| crystal | symmetry | theory | result |
|---|---|---|---|
| La4N2Se3 | C2/c | r2SCAN+rVV10 | rms displacement along one axis at 0 K (La) 0.035 Å; rms displacement along one axis at 0 K (N) 0.059 Å; rms displacement along one axis at 0 K (Se) 0.044 Å |
| CdBeS2 | Pna21 | r²SCAN | rms displacement along one axis at 0 K (Cd) 0.043 Å; rms displacement along one axis at 0 K (Be) 0.069 Å; rms displacement along one axis at 0 K (S) 0.049 Å |
| Sr4LaO(BO3)3 | Cm | r²SCAN | rms displacement along one axis at 0 K (Sr) 0.042 Å; rms displacement along one axis at 0 K (La) 0.036 Å; rms displacement along one axis at 0 K (B) 0.054 Å; rms displacement along one axis at 0 K (O) 0.064 Å |
| AgCrZrS4 | P2/m | r²SCAN | rms displacement along one axis at 0 K (Ag) 0.055 Å; rms displacement along one axis at 0 K (Cr) 0.044 Å; rms displacement along one axis at 0 K (Zr) 0.042 Å; rms displacement along one axis at 0 K (S) 0.050 Å |
| Ca3Al2Ge3O12 | Ia-3d | r²SCAN | rms displacement along one axis at 0 K (Ca) 0.045 Å; rms displacement along one axis at 0 K (Al) 0.043 Å; rms displacement along one axis at 0 K (Ge) 0.033 Å; rms displacement along one axis at 0 K (O) 0.052 Å |
| kagome FeSn | P6/mmm | r²SCAN | rms displacement along one axis at 0 K (Fe) 0.042 Å; rms displacement along one axis at 0 K (Sn) 0.038 Å |
| CuAlCl4 | Pna21 | r2SCAN+rVV10 | rms displacement along one axis at 0 K (Cu) 0.064 Å; rms displacement along one axis at 0 K (Al) 0.057 Å; rms displacement along one axis at 0 K (Cl) 0.065 Å |
| Tm2S3 | Ia-3 | r²SCAN | rms displacement along one axis at 0 K (Tm) 0.034 Å; rms displacement along one axis at 0 K (S) 0.050 Å |
| AgAuF4 | Fddd | r²SCAN | rms displacement along one axis at 0 K (Ag) 0.051 Å; rms displacement along one axis at 0 K (Au) 0.036 Å; rms displacement along one axis at 0 K (F) 0.069 Å |
| KLiTmF5 | P21/c | r²SCAN | rms displacement along one axis at 0 K (K) 0.057 Å; rms displacement along one axis at 0 K (Li) 0.083 Å; rms displacement along one axis at 0 K (Tm) 0.031 Å; rms displacement along one axis at 0 K (F) 0.063 Å |
| Sr2CaSnSe4 | P2/m | r2SCAN+rVV10 | rms displacement along one axis at 0 K (Sr) 0.043 Å; rms displacement along one axis at 0 K (Ca) 0.053 Å; rms displacement along one axis at 0 K (Sn) 0.046 Å; rms displacement along one axis at 0 K (Se) 0.045 Å |
| CuAuS | Cmcm | r²SCAN | rms displacement along one axis at 0 K (Cu) 0.056 Å; rms displacement along one axis at 0 K (Au) 0.041 Å; rms displacement along one axis at 0 K (S) 0.053 Å |
| Sr3Si2As4 | C2/c | r2SCAN+rVV10 | rms displacement along one axis at 0 K (Sr) 0.045 Å; rms displacement along one axis at 0 K (Si) 0.049 Å; rms displacement along one axis at 0 K (As) 0.043 Å |
| CaFe2P2 | I4/mmm | r²SCAN | rms displacement along one axis at 0 K (Ca) 0.054 Å; rms displacement along one axis at 0 K (Fe) 0.042 Å; rms displacement along one axis at 0 K (P) 0.049 Å |
| Ba2Sr2Fe4O11 | Cmmm | r2SCAN+U | rms displacement along one axis at 0 K (Ba) 0.034 Å; rms displacement along one axis at 0 K (Sr) 0.038 Å; rms displacement along one axis at 0 K (Fe) 0.038 Å; rms displacement along one axis at 0 K (O) 0.060 Å |
| Sr3FeN3 | P63/m | r²SCAN | rms displacement along one axis at 0 K (Sr) 0.042 Å; rms displacement along one axis at 0 K (Fe) 0.040 Å; rms displacement along one axis at 0 K (N) 0.062 Å |
| Mn3WO6 | R-3 | r2SCAN+U | rms displacement along one axis at 0 K (Mn) 0.044 Å; rms displacement along one axis at 0 K (W) 0.029 Å; rms displacement along one axis at 0 K (O) 0.059 Å |
| BaY2F8 | C2/m | r²SCAN | rms displacement along one axis at 0 K (Ba) 0.038 Å; rms displacement along one axis at 0 K (Y) 0.035 Å; rms displacement along one axis at 0 K (F) 0.063 Å |
| ZnInRhO4 | Imma | r²SCAN | rms displacement along one axis at 0 K (Zn) 0.042 Å; rms displacement along one axis at 0 K (In) 0.033 Å; rms displacement along one axis at 0 K (Rh) 0.029 Å; rms displacement along one axis at 0 K (O) 0.051 Å |
| Al2Se3 | Cc | r²SCAN | rms displacement along one axis at 0 K (Al) 0.053 Å; rms displacement along one axis at 0 K (Se) 0.045 Å |
| LaZnAsO | R-3m | r²SCAN | rms displacement along one axis at 0 K (La) 0.033 Å; rms displacement along one axis at 0 K (Zn) 0.047 Å; rms displacement along one axis at 0 K (As) 0.040 Å; rms displacement along one axis at 0 K (O) 0.060 Å |
| VTe2 | C2/m | r2SCAN+rVV10 | rms displacement along one axis at 0 K (V) 0.050 Å; rms displacement along one axis at 0 K (Te) 0.039 Å |
| K2PdF6 | P-3m1 | r²SCAN | rms displacement along one axis at 0 K (K) 0.063 Å; rms displacement along one axis at 0 K (Pd) 0.038 Å; rms displacement along one axis at 0 K (F) 0.069 Å |
| spinel Y2CdSe4 | Fd-3m | r2SCAN+rVV10 | rms displacement along one axis at 0 K (Y) 0.043 Å; rms displacement along one axis at 0 K (Cd) 0.044 Å; rms displacement along one axis at 0 K (Se) 0.044 Å |
| ScFe4Al8 | I4/mmm | r²SCAN | rms displacement along one axis at 0 K (Sc) 0.047 Å; rms displacement along one axis at 0 K (Fe) 0.039 Å; rms displacement along one axis at 0 K (Al) 0.050 Å |
| Cd2TeSe | P-4m2 | r2SCAN+rVV10 | rms displacement along one axis at 0 K (Cd) 0.049 Å; rms displacement along one axis at 0 K (Te) 0.043 Å; rms displacement along one axis at 0 K (Se) 0.047 Å |
| wurtzite-derived MnGeN2 | - | r²SCAN | rms displacement along one axis at 0 K (Mn) 0.043 Å; rms displacement along one axis at 0 K (Ge) 0.034 Å; rms displacement along one axis at 0 K (N) 0.051 Å |
| Ba2Nb15O32 | R-3 | r²SCAN | rms displacement along one axis at 0 K (Ba) 0.045 Å; rms displacement along one axis at 0 K (Nb) 0.034 Å; rms displacement along one axis at 0 K (O) 0.056 Å |
| Na2PdP2O7 | C2/c | r²SCAN | rms displacement along one axis at 0 K (Na) 0.065 Å; rms displacement along one axis at 0 K (Pd) 0.038 Å; rms displacement along one axis at 0 K (P) 0.042 Å; rms displacement along one axis at 0 K (O) 0.060 Å |
| Ba3Mg2Cu2Sb4 | P-3m1 | r2SCAN+rVV10 | rms displacement along one axis at 0 K (Ba) 0.040 Å; rms displacement along one axis at 0 K (Mg) 0.060 Å; rms displacement along one axis at 0 K (Cu) 0.051 Å; rms displacement along one axis at 0 K (Sb) 0.039 Å |
| Ca3Se2S | Immm | r2SCAN+rVV10 | rms displacement along one axis at 0 K (Ca) 0.051 Å; rms displacement along one axis at 0 K (Se) 0.042 Å; rms displacement along one axis at 0 K (S) 0.053 Å |
| Y2GeO5 | C2/c | r²SCAN | rms displacement along one axis at 0 K (Y) 0.036 Å; rms displacement along one axis at 0 K (Ge) 0.035 Å; rms displacement along one axis at 0 K (O) 0.059 Å |